r²SCAN+SOC gives Cs2KAt3 [P-3m1] a volume of 58.0 Å³ per atom.
r²SCAN predicts that Ta3In [P4/mmm] (uniaxially strained by +0.8% along [001]) has a lattice constant a of 3.424 Å, a lattice constant c of 6.404 Å, a density of 14.55 g/cm³, a mean distance to the nearest neighbour of 2.868 Å, a shortest distance from In to its first shell of neighbours of 2.978 Å and a longest distance from In to its first shell of neighbours of 3.424 Å.
SCAN predicts that B2 PdAl [Pm-3m] has a density of states within about 0.2 eV of the Fermi level of 0.299 states/eV per atom and a mean Fermi velocity of 10.93 10⁵ m/s.
r²SCAN0 predicts that SnGeO4 [I-4m2] (+2% biaxial strain in the (001) plane) has a calculated band gap of 4.20 eV.
r²SCAN gives Sc3InO [Pm-3m] a density of states within about 0.2 eV of the Fermi level of 0.660 states/eV per atom, a shear modulus (Hill average) of 66.27 GPa, a Young's modulus (Hill average) of 164.4 GPa, an elastic constant C11 of 185.5 GPa, an elastic constant C12 of 65.62 GPa and an elastic constant C44 of 70.87 GPa.
LDA predicts that NbMoIr2Al4 [P-4m2] has a formation energy of -0.40 eV per atom.
HSE06 predicts that Cs3Rb2CuSb2 [R-3m] has a calculated smallest direct gap of 1.884 eV.
rVV10 predicts that AgIn [I41/amd] has a density of states within about 0.2 eV of the Fermi level of 0.332 states/eV per atom and a mean Fermi velocity of 11.31 10⁵ m/s.
HSE06 gives Ba4ZnCd [Cmmm] (-4.5% biaxial strain in the (001) plane, other dimensions held) (remark: without LO-TO splitting) a highest zone-center phonon frequency of 109 cm⁻¹.
HSE06 gives Pb2GeSi2 [R-3m] (lattice fixed to that of Sn2GeSi2) a calculated band gap of 0.00 eV.
rev-vdW-DF2 predicts that K2TlTaSe4 [I-42m] has a formation energy of -0.97 eV per atom.
HSE06 gives TaPdGe [P-62m] a density of states within about 0.2 eV of the Fermi level of 0.578 states/eV per atom.
r²SCAN predicts that Cs2AgTlCl5F [I4mm] has a density of 4.588 g/cm³, a mean distance to the nearest neighbour of 2.718 Å, a lattice constant a of 7.507 Å, a lattice constant c of 9.947 Å, a mean distance from F to its 2 nearest neighbours of 2.310 Å and a mean distance from Cl to its 2 nearest neighbours of 2.664 Å.
evGW@r²SCAN gives InY2AlN4 [I-4] a calculated band gap of 3.03 eV.
SCAN predicts that CV2 [P-3m1] (+3% axial strain along [0001] at fixed cross-section) has a density of states within about 0.2 eV of the Fermi level of 0.406 states/eV per atom, a mean Fermi velocity of 2.248 10⁵ m/s, an energy relative to the unstrained cell of 11.45 meV/atom and a uniaxial stress, positive in tension of 12.45 GPa.
PET-MAD-S 1.6 (machine-learned potential) gives KGaPo2 [I4/mcm] a formation energy of -0.67 eV per atom.
evGW0@r²SCAN gives BaH2CdO2Cl2 [P3m1] a calculated band gap of 5.21 eV.
HSE06 gives tetragonal iron hemiboride [I4/mcm] (at 8 GPa) (remark: without LO-TO splitting) a highest zone-center phonon frequency of 592 cm⁻¹.
HSE06 gives Sn4AsI5 [C2/m] a formation energy of -0.43 eV per atom.
r²SCAN+rVV10 predicts that SrB2ZrS3O3 [P1] has a formation energy of -2.24 eV per atom.
r²SCAN gives Al4P2AsSb [Amm2] (-0.75% (001) biaxial strain) an energy relative to the unstrained cell of 0.995 meV/atom and a mean in-plane stress, positive in tension of -0.922 GPa.
r²SCAN+rVV10 gives CoPd5 [P-62m] a density of states within about 0.2 eV of the Fermi level of 1.052 states/eV per atom, a spin polarisation near the Fermi level of -70.53 % and a largest spin moment on one atom of 2.417 μB.
HSE06 gives Ga3Al2N2Sb3 [R3m] a calculated band gap of 0.00 eV.
r²SCAN+D3(BJ)+SOC predicts that ordered TiTa0.5Nb1.5 [P3m1] (lattice fixed to that of Ti2TaW3) has a calculated band gap of 0.00 eV.
EAM (force field) predicts that MgZr3 [I4/mmm] (+1.5% (001) biaxial strain) (remark: without LO-TO splitting) has a highest zone-center phonon frequency of 301 cm⁻¹.
r²SCAN predicts that TiCoGe [P-62m] (+1.2% (0001) biaxial strain) (remark: doubtful: the result may have an error that comes from the set-up or the analysis) has a lowest optical phonon at the zone centre (negative if imaginary) of -203.0 cm⁻¹.
PBEsol gives ScZr2Ga6 [P6/mmm] a volume of 17.3 Å³ per atom.
HSE06 predicts that K2CuBi [Cmcm] has a bulk modulus of 17 GPa.
mBEEF predicts that Zr3TiSe2Te6 [P2/m] (remark: doubtful: it includes the strain energy of another functional's geometry) has a formation energy of -1.02 eV per atom.
r²SCAN gives Nb3Ag2 [I4/mmm] a volume of 17.7 Å³ per atom.
r²SCAN+rVV10 gives ReNbB2 [Amm2] a volume of 10.5 Å³ per atom.
Experiment gives Ga0.25Al0.75As (alloy, F-43m) a smallest direct gap of 2.42 eV (300 K, Schottky barrier photoresponse). HSE06 predicts that ordered Ga0.25Al0.75As [Cm] has a calculated smallest direct gap of 1.858 eV.